r2SCAN gives Ag2RhF8 in C2/m an electron effective mass m* of 1.80 m_e. r2SCAN+rVV10 predicts that monoclinic Ba₂SiP₂ in P2₁/c has an electron effective mass m* of 0.47 m_e. r2SCAN+U gives triclinic LiCoPO₄F in P1̄ an electron effective mass m* of 6.10 m_e. r2SCAN+rVV10 predicts that Ga2GeTe4 in I-4 has an electron effective mass m* of 0.43 m_e. r2SCAN+rVV10 predicts that monoclinic C₈H₅FeNO₂S in P2₁/m has an electron effective mass m* of 7.80 m_e. r2SCAN gives trigonal PdCs₂C₂ in P3̄m1 an electron effective mass m* of 0.55 m_e. r2SCAN+rVV10 gives C15H16N2OS in P21 an electron effective mass m* of 11.00 m_e. r2SCAN+rVV10 gives tetragonal Bi₂Mg₄FrSb in P4/mmm an electron effective mass m* of 0.34 m_e. r2SCAN+rVV10 gives triclinic C₂₆H₂₀N₂O₂S₄ in P1̄ an electron effective mass m* of 10.00 m_e. r2SCAN+rVV10 predicts that tetragonal InNaGeSe₄ in I4̄ has an electron effective mass m* of 0.29 m_e. r2SCAN+rVV10 predicts that orthorhombic VCuK₂Se₄ in Fddd has an electron effective mass m* of 2.50 m_e. r2SCAN gives SrBeZr2N4 in Cmcm an electron effective mass m* of 0.38 m_e. r2SCAN+rVV10 predicts that monoclinic C₆H₈Br₂Cl₄N₄Pd in C2/c has an electron effective mass m* of 3.10 m_e. r2SCAN gives triclinic V₂Bi₄O₁₁ in P1 an electron effective mass m* of 5.40 m_e. r2SCAN+rVV10 predicts that monoclinic ZrTl₂I₄Cl₂ in C2/m has an electron effective mass m* of 1.10 m_e. r2SCAN+rVV10 gives rhombohedral Dy₂SiAt₂ in R3̄m an electron effective mass m* of 0.31 m_e.